LDA run on RbAs in Cmcm, orthorhombic, keeping the CsAs lattice finished: DOS near E_F (about ±0.2 eV) = 0.370 states/eV per atom
r2SCAN+SOC run on VSiC₂ in R3m, rhombohedral, keeping the MoSiC₂ lattice finished: DOS near E_F (about ±0.2 eV) = 0.544 states/eV per atom, mean Fermi velocity ⟨v_F⟩ = 2.346 10⁵ m/s
optB88-vdW run on HgMnPd in P4/nmm (remark: not the ground state) finished: DOS near E_F (about ±0.2 eV) = 0.689 states/eV per atom, near-E_F spin polarization = 49.87 %, maximum local spin moment = 2.790 μB
LDA run on Mg₂Pd₃Ga in P3̄m1, trigonal, keeping the Mg₂Pd₃Sn lattice finished: DOS near E_F (about ±0.2 eV) = 0.419 states/eV per atom
HSE run on Ta₂W₅ in R3̄m, rhombohedral finished: DOS near E_F (about ±0.2 eV) = 0.318 states/eV per atom
GGA-PBEsol run on GaAlNAs in P222₁, orthorhombic, (010) plane strained biaxially by +2%, remaining dimensions unchanged (remark: doubtful: the average over energy may be far from the value at the Fermi level itself, and can even change the other way) finished: DOS near E_F (about ±0.2 eV) = 0.184 states/eV per atom
GGA-PBEsol run on Ir2RhAl3 in Cmmm, -2% biaxial strain in the (001) plane (remark: doubtful: the average over energy may be far from the value at the Fermi level itself, and can even change the other way) finished: DOS near E_F (about ±0.2 eV) = 0.289 states/eV per atom
SCAN run on Mg₂PdH₄ in I4/mmm, tetragonal finished: DOS near E_F (about ±0.2 eV) = 0.116 states/eV per atom
optB86b-vdW run on Sr2Ir2InSi in P4mm finished: DOS near E_F (about ±0.2 eV) = 0.506 states/eV per atom
OFR2 run on Hf₃VAl₂C₂ in P3m1, trigonal (remark: doubtful: the average over energy may be far from the value at the Fermi level itself, and can even change the other way) finished: DOS near E_F (about ±0.2 eV) = 0.444 states/eV per atom
LDA run on In₄AlN₂Sb₃ in R3m, rhombohedral finished: DOS near E_F (about ±0.2 eV) = 0.260 states/eV per atom
HISS run on TaPdIn in Cmcm, orthorhombic finished: DOS near E_F (about ±0.2 eV) = 0.261 states/eV per atom
HISS run on Ag₃NiCu₂Sn₂ in Amm2, orthorhombic (remark: doubtful: differences from other cells or methods may come from unequal k-meshes, smearings or other settings) finished: DOS near E_F (about ±0.2 eV) = 0.281 states/eV per atom
SCAN+rVV10 run on AuAgCuZn in F-43m finished: DOS near E_F (about ±0.2 eV) = 0.270 states/eV per atom, mean Fermi velocity ⟨v_F⟩ = 12.86 10⁵ m/s
r²SCAN run on BaHg₂ in Imma, orthorhombic, keeping the BaIn₂ lattice (remark: doubtful) finished: DOS near E_F (about ±0.2 eV) = 0.709 states/eV per atom
r2SCAN-L run on vanadium monoselenide in P6₃/mmc, hexagonal, +2% strain along [0001], no Poisson relaxation (remark: not the ground state) finished: DOS near E_F (about ±0.2 eV) = 0.287 states/eV per atom, mean Fermi velocity ⟨v_F⟩ = 2.507 10⁵ m/s, near-E_F spin polarization = 16.09 %, maximum local spin moment = 2.579 μB